First-principles data

Crystal, Symmetry, Case, Functional, Remark, Result
Al2O3/Si(001), -, Si atom (bonded to 2 O at 1.70 to 1.80 Å and 2 Si at 2.41 to 2.44 Å; 0.0 Å from the defect's centre; 0.1 Å into the Si from the interface) at a Si dangling bond (backed by two Si and one O) (charge +1; 0.1 Å into the Si from the interface) in a stack, HSE06 ΔSCF, atoms' shifts narrowly missed their lab check; one small model of the interface; the frozen core made Si's shifts 12% too large in test molecules, Si 2p binding energy minus its mean over interior atoms of the silicon without the defect 2.87 eV
TiN(001)/amorphous SiO2/TiN(001) with an excess of 1.7 O atoms nm⁻², -, Si atom (bonded to 3 O at 1.62 to 1.68 Å and 1 Si at 2.46 Å; 1.4 Å from the defect's centre; 3.5 Å into the amorphous SiO2 from the electrode's outer plane) at an O vacancy (3.9 Å into the amorphous SiO2 from the electrode's outer plane) in a stack, r2SCAN ΔSCF, atoms' shifts narrowly missed their lab check; one small model of the interface; the shift's zero is unsure by a few tenths of an eV; the frozen core made Si's shifts 12% too large in test molecules, Si 2p CLS vs. the mean BE 3–5.5 Å from the metal in defect-free a-SiO2 -1.22 eV
beta-silicon nitride, -, "Si-on-N antisite next to a Ti-for-Si substitution (Si_N–Ti_Si), charge +1, on the N site with 3 Si at 1.73 Å, atom: Si with 1 N at 2.02 Å, 2 Si at 2.21 Å and 1 Ti at 2.43 Å, part of the defect", HSE06 ΔSCF on r2SCAN geometries, such values missed their lab check; the frozen core may make Si's shifts 10 to 20% too large, change in silicon 2p binding energy from its perfect-crystal value -2.23 eV
4H-SiC, P63mc, "Ca on Si's site, 4H polytype, charge -2, on the Si site with 4 C at 1.88 to 1.89 Å, atom: Si with 4 C at 1.79 to 1.93 Å, 3.1 Å from the defect", r2SCAN ΔSCF, such values missed their lab check; the frozen core may make Si's shifts 10 to 20% too large, "Si 2p BE shift referenced to the same crystallographic site in the pristine host -1.02 eV; Si 2p XPS chemical shift vs. the mean of all silicon sites in the defect-free crystal -1.00 eV; initial-state term of ΔEB(Si 2p) (defective minus perfect crystal, same site) -1.02 eV; screening contribution to the Si 2p binding-energy shift with respect to the corresponding site in the pristine crystal 0.00 eV"
zinc-blende SiGe, F-43m, "Au-for-Si substitution (Au_Si), an ordered alloy, charge -1, atom: Si with 4 Ge at 2.35 to 2.40 Å, 4.0 Å from the defect", r2SCAN ΔSCF, such values missed their lab check; the ground state's spin is unsure; one k-point can split like atoms by about 0.3 eV; the frozen core may make Si's shifts 10 to 20% too large, change in silicon 2p binding energy from its perfect-crystal value -0.43 eV; initial-state Si 2p binding-energy shift with respect to the pristine crystal -0.42 eV; core-hole screening component of the silicon 2p XPS chemical shift vs. the defect-free crystal -0.01 eV
nitrided SiO2 on the polar faces of 4H-SiC, -, "Si atom (bonded to 2 O at 1.57 to 1.60 Å, 1 H at 1.64 Å and 1 N at 1.66 Å; 3.0 Å from the defect's centre; 1.4 Å into the amorphous SiO2 from the interface at the Si face (0001) of 4H-SiC) at an O vacancy (charge +1; spin moment 1 μB; 2.0 Å into the amorphous SiO2 from the interface at the Si face (0001) of 4H-SiC) in a stack", r2SCAN ΔSCF on HSE06 geometries, atoms' shifts narrowly missed their lab check; one small model of the interface; the mean of any spin-split line; atoms move off their sites; the carrier is trapped on other atoms nearby; the frozen core made Si's shifts 12% too large in test molecules, Si 2p core-level shift relative to the same atom in the defect-free structure 0.55 eV
SiO2/strained-Si0.75Ge0.25(110) (in-plane lattice constant of Si), -, "Si atom (bonded to 1 B at 2.07 Å, 2 Si at 2.35 to 2.36 Å and 1 Ge at 2.45 Å; bonded to the added B; 0.8 Å into the Si0.75Ge0.25 from the interface) at a Si dangling bond (backed by two O and one Si) with B in place of the Si (charge 0; 1.1 Å into the amorphous SiO2 from the interface) in a stack", r2SCAN ΔSCF on HSE06 geometries, atoms' shifts narrowly missed their lab check; one small model of the interface; the frozen core made Si's shifts 12% too large in test molecules, EB(Si 2p) − ⟨EB⟩(Si 2p inside defect-free Si0.75Ge0.25) -0.13 eV
zinc-blende gallium antimonide, F-43m, "Si-for-Sb substitution next to a missing Sb atom (Si_Sb–v_Sb), charge +2, atom: Si with 4 Ga at 2.39 to 2.46 Å, part of the defect", r2SCAN ΔSCF, such values missed their lab check; one k-point can split like atoms by about 0.3 eV; the frozen core may make Si's shifts 10 to 20% too large, Si 2p BE shift referenced to the silicon-on-antimony defect with charge -1 0.64 eV; Si 2p initial-state CLS vs. Si_Sb (q = -1) 0.63 eV; Si 2p XPS shift due to final-state effects (referenced to silicon substituting for antimony in the -1 charge state) 0.01 eV